DFT results

1. Sr2IrN2 (I4/mmm): DFT (r2SCAN) theoretical VBM–CBM gap 0.00 eV
2. NiGa2Te4 (P1): hybrid DFT (HSE06) theoretical VBM–CBM gap 0.74 eV
3. Ga₂InRh₅Ca₂ (#127): DFT (r2SCAN) theoretical VBM–CBM gap 0.00 eV
4. Ti4V2N3S3 (C2/c): hybrid DFT (HSE06) theoretical VBM–CBM gap 0.00 eV
5. RbLi₃N₄O₁₂ (#155): hybrid DFT (HSE06) theoretical VBM–CBM gap 4.74 eV
6. C5H12ClNO (P21/c): hybrid DFT (HSE06) theoretical VBM–CBM gap 5.93 eV
7. NdB₃F₁₂ (#176): hybrid DFT (HSE06) (remark: 4f levels left out) theoretical VBM–CBM gap 10.22 eV
8. ordered Pt₃Ga₀.₅Al₀.₅ (#123): DFT (r2SCAN) theoretical VBM–CBM gap 0.00 eV
9. HfZrSb (Pnma): DFT (r2SCAN) theoretical VBM–CBM gap 0.00 eV
10. Al₄CaS₇ (#31): DFT (r2SCAN) theoretical VBM–CBM gap 3.91 eV
11. NpCr₂Na₃Se₆ (#12): hybrid DFT (HSE06) theoretical VBM–CBM gap 1.16 eV
12. Sr2Ir2Cu (Immm): DFT (r2SCAN) theoretical VBM–CBM gap 0.00 eV